With r²SCAN+D3(BJ), we obtain for a (100)-oriented orthorhombic MgCd2O3 surface (space group Cmc21, no. 36) (10.5 Å slab) a surface energy of 1.20 J/m2.
With HISS, we obtain for the (110) surface of Ir2PdGa3 (space group P4/mmm) (6.2 Å film) (remark: doubtful: it includes the strain energy of another functional's geometry) a surface energy of 1.78 J/m2.
With r2SCAN, we obtain for the (110) surface of RhPdZnGa (space group F-43m) (8.5 Å film) a surface energy of 1.39 J/m2.
With r2SCAN, we obtain for a (11-20)-oriented hexagonal MgZnIn surface (space group P-6m2, no. 187) (9.3 Å slab) a surface energy of 0.67 J/m2.
With MACE-MPA-0 (machine-learned potential), we obtain for a (001)-oriented orthorhombic ScNiP surface (space group Pnma, no. 62) (3.5 Å slab) a surface energy of 1.67 J/m2.
Calculations on a (010)-oriented monoclinic HfZr3S6 surface (space group C2/m, no. 12) (21.3 Å slab) with SevenNet-l3i5 (machine-learned potential) yield a surface energy of 0.47 J/m2.
Calculations on a (100)-oriented orthorhombic Hg2SeTe surface (space group Pmn21, no. 31) (9.0 Å slab) with PET-OMAD-S+D3(BJ) (machine-learned potential) yield a surface energy of 0.37 J/m2.
With SevenNet-0 (machine-learned potential), we obtain for the (010) surface of LaSeO3F (space group P21/m) (3.7 Å film) a surface energy of 0.43 J/m2.
With HISS, we obtain for a (100)-oriented tetragonal Fe8Pt surface (space group I4/mmm, no. 139) (12.8 Å slab) (remark: doubtful: it includes the strain energy of another functional's geometry) a surface energy of 1.54 J/m2.
Calculations on a (100)-oriented tetragonal Ba4Sr4Ca5 surface (space group I4/m, no. 87) (14.8 Å slab) with r²SCAN+D3(BJ) (remark: doubtful: it includes the strain energy of another functional's geometry) yield a surface energy of 0.43 J/m2.
Calculations on the (010) surface of NaSO2Br (space group P21/m) (5.5 Å film) with PBEsol yield a surface energy of 0.08 J/m2.
Calculations on a (110)-oriented cubic V3Ir surface (space group Fm-3m, no. 225) (10.5 Å slab) with HISS+SOC (remark: doubtful: it includes the strain energy of another functional's geometry) yield a surface energy of 3.31 J/m2.
With r2SCAN, we obtain for the (001) surface of Ca2NH (space group Fd-3m) (12.5 Å film) a surface energy of 0.67 J/m2.
With HISS, we obtain for a (100)-oriented orthorhombic Ti4FeNi surface (space group Cmmm, no. 65) (8.4 Å slab) (remark: doubtful: it includes the strain energy of another functional's geometry) a surface energy of 2.24 J/m2.
With EAM (force field), we obtain for a (100)-oriented monoclinic PtPd6Au2 surface (space group C2/m, no. 12) (8.3 Å slab) a surface energy of 1.64 J/m2.
With rMS-RPBEl, we obtain for a (110)-oriented cubic ScHfCuGa surface (space group F-43m, no. 216) (9.2 Å slab) (remark: doubtful: it includes the strain energy of another functional's geometry) a surface energy of 1.42 J/m2.